According to r²SCAN, MgPd2As in Pnma has an imaginary dielectric function ε2 (interband only) at 3 eV of 12 and an imaginary dielectric function ε2 (interband only) at 5 eV of 6.8.
According to r2SCAN+rVV10, BaSrRhP in Amm2 has an imaginary dielectric function ε2 (interband only) at 3 eV of 10 and an imaginary dielectric function ε2 (interband only) at 5 eV of 6.5.
At the r²SCAN level, CaMgIn in Pnma, orthorhombic shows an imaginary dielectric function ε2 (interband only) at 0.5 eV of 56, an imaginary dielectric function ε2 (interband only) at 0.75 eV of 39, an imaginary dielectric function ε2 (interband only) at 1 eV of 24, an imaginary dielectric function ε2 (interband only) at 1.25 eV of 23, an imaginary dielectric function ε2 (interband only) at 1.5 eV of 25 and an imaginary dielectric function ε2 (interband only) at 2 eV of 20.
At the r²SCAN level, V2IrSi in Immm, orthorhombic shows an imaginary dielectric function ε2 (interband only) at 0.5 eV of 46, an imaginary dielectric function ε2 (interband only) at 0.75 eV of 28, an imaginary dielectric function ε2 (interband only) at 1 eV of 31, an imaginary dielectric function ε2 (interband only) at 1.25 eV of 32, an imaginary dielectric function ε2 (interband only) at 1.5 eV of 30 and an imaginary dielectric function ε2 (interband only) at 2 eV of 24.
According to r²SCAN, MgNiPdGa in F-43m, cubic has an imaginary dielectric function ε2 (interband only) at 0.5 eV of 15, an imaginary dielectric function ε2 (interband only) at 0.75 eV of 5.7, an imaginary dielectric function ε2 (interband only) at 1 eV of 5.0, an imaginary dielectric function ε2 (interband only) at 1.25 eV of 6.9, an imaginary dielectric function ε2 (interband only) at 1.5 eV of 8.3 and an imaginary dielectric function ε2 (interband only) at 2 eV of 8.4.
According to r²SCAN, Mg3Rh3Ga in Cmmm has an imaginary dielectric function ε2 (interband only) at 3 eV of 9.5 and an imaginary dielectric function ε2 (interband only) at 5 eV of 7.0.
According to r²SCAN, Zr6C5 in C2/c, monoclinic has an imaginary dielectric function ε2 (interband only) at 3 eV of 11 and an imaginary dielectric function ε2 (interband only) at 5 eV of 9.5.
At the r2SCAN+rVV10 level, BaTiSe3 in Cmc21, orthorhombic shows an imaginary dielectric function ε2 (interband only) at 0.5 eV of 4.9, an imaginary dielectric function ε2 (interband only) at 0.75 eV of 14, an imaginary dielectric function ε2 (interband only) at 1 eV of 5.0, an imaginary dielectric function ε2 (interband only) at 1.25 eV of 3.3, an imaginary dielectric function ε2 (interband only) at 1.5 eV of 4.0 and an imaginary dielectric function ε2 (interband only) at 2 eV of 9.1.
According to r²SCAN, MgAg2Ga5 in Pbam has an imaginary dielectric function ε2 (interband only) at 3 eV of 10 and an imaginary dielectric function ε2 (interband only) at 5 eV of 2.4.
According to r²SCAN, AgZn5Ga2 in I4/mmm has an imaginary dielectric function ε2 (interband only) at 3 eV of 8.3 and an imaginary dielectric function ε2 (interband only) at 5 eV of 1.8.
At the r²SCAN level, VFeNiGa in F-43m, cubic shows an imaginary dielectric function ε2 (interband only) at 3 eV of 17 and an imaginary dielectric function ε2 (interband only) at 5 eV of 7.6.
At the r²SCAN level, Pd9AgZn2 in P4/mmm shows an imaginary dielectric function ε2 (interband only) at 3 eV of 8.7 and an imaginary dielectric function ε2 (interband only) at 5 eV of 5.1.
According to r²SCAN, Hf3NbN in Pm-3m, cubic has an imaginary dielectric function ε2 (interband only) at 3 eV of 15 and an imaginary dielectric function ε2 (interband only) at 5 eV of 6.8.
According to r2SCAN+rVV10, SnTe2 in R-3m, rhombohedral has an imaginary dielectric function ε2 (interband only) at 3 eV of 11 and an imaginary dielectric function ε2 (interband only) at 5 eV of 7.5.
According to r²SCAN, Mg5In2Sn2 in C2/m has an imaginary dielectric function ε2 (interband only) at 3 eV of 12 and an imaginary dielectric function ε2 (interband only) at 5 eV of 2.3.
According to r²SCAN, CaYCu4 in Immm, orthorhombic has an imaginary dielectric function ε2 (interband only) at 3 eV of 9.1 and an imaginary dielectric function ε2 (interband only) at 5 eV of 3.9.
At the r²SCAN level, SrIrAl3 in Imma, orthorhombic shows an imaginary dielectric function ε2 (interband only) at 0.5 eV of 21, an imaginary dielectric function ε2 (interband only) at 0.75 eV of 17, an imaginary dielectric function ε2 (interband only) at 1 eV of 12, an imaginary dielectric function ε2 (interband only) at 1.25 eV of 15, an imaginary dielectric function ε2 (interband only) at 1.5 eV of 16 and an imaginary dielectric function ε2 (interband only) at 2 eV of 19.
According to r2SCAN+rVV10, rock-salt ScSb in Fm-3m has an imaginary dielectric function ε2 (interband only) at 0.5 eV of 4.3, an imaginary dielectric function ε2 (interband only) at 0.75 eV of 3.9, an imaginary dielectric function ε2 (interband only) at 1 eV of 14, an imaginary dielectric function ε2 (interband only) at 1.25 eV of 17, an imaginary dielectric function ε2 (interband only) at 1.5 eV of 17 and an imaginary dielectric function ε2 (interband only) at 2 eV of 16.
According to r²SCAN, SrAg3Zn2 in Cmcm, orthorhombic has an imaginary dielectric function ε2 (interband only) at 0.5 eV of 74, an imaginary dielectric function ε2 (interband only) at 0.75 eV of 44, an imaginary dielectric function ε2 (interband only) at 1 eV of 38, an imaginary dielectric function ε2 (interband only) at 1.25 eV of 34, an imaginary dielectric function ε2 (interband only) at 1.5 eV of 27 and an imaginary dielectric function ε2 (interband only) at 2 eV of 14.
At the r²SCAN level, Ti3Rh4In in Pmma, orthorhombic shows an imaginary dielectric function ε2 (interband only) at 0.5 eV of 70, an imaginary dielectric function ε2 (interband only) at 0.75 eV of 45, an imaginary dielectric function ε2 (interband only) at 1 eV of 33, an imaginary dielectric function ε2 (interband only) at 1.25 eV of 27, an imaginary dielectric function ε2 (interband only) at 1.5 eV of 20 and an imaginary dielectric function ε2 (interband only) at 2 eV of 17.
At the r²SCAN level, YPt2Ag in I4/mmm shows an imaginary dielectric function ε2 (interband only) at 3 eV of 13 and an imaginary dielectric function ε2 (interband only) at 5 eV of 7.6.
At the r²SCAN level, TaW5 in Cmmm, orthorhombic shows an imaginary dielectric function ε2 (interband only) at 0.5 eV of 37, an imaginary dielectric function ε2 (interband only) at 0.75 eV of 28, an imaginary dielectric function ε2 (interband only) at 1 eV of 35, an imaginary dielectric function ε2 (interband only) at 1.25 eV of 34, an imaginary dielectric function ε2 (interband only) at 1.5 eV of 30 and an imaginary dielectric function ε2 (interband only) at 2 eV of 23.
According to r²SCAN, Ir2Zn3Ga in C2/c, monoclinic has an imaginary dielectric function ε2 (interband only) at 3 eV of 8.0 and an imaginary dielectric function ε2 (interband only) at 5 eV of 10.
At the r²SCAN level, MoCr4Pt in F-43m, cubic shows an imaginary dielectric function ε2 (interband only) at 0.5 eV of 96, an imaginary dielectric function ε2 (interband only) at 0.75 eV of 68, an imaginary dielectric function ε2 (interband only) at 1 eV of 58, an imaginary dielectric function ε2 (interband only) at 1.25 eV of 50, an imaginary dielectric function ε2 (interband only) at 1.5 eV of 45 and an imaginary dielectric function ε2 (interband only) at 2 eV of 40.